Computed values

[r2SCAN] Sr4CaB3N6 [Im-3m]: principal component of the electric field gradient at the strontium site = -5.33 ×10²¹ V/m², asymmetry parameter of the electric field gradient at Sr = 0.00, Sr quadrupolar coupling magnitude = 39.3 MHz, Sr NQR frequency ν_NQR (highest line) = 6.55 MHz, principal component of the electric field gradient at the calcium site = 0.00 ×10²¹ V/m², principal component of the electric field gradient at the boron site = -3.49 ×10²¹ V/m²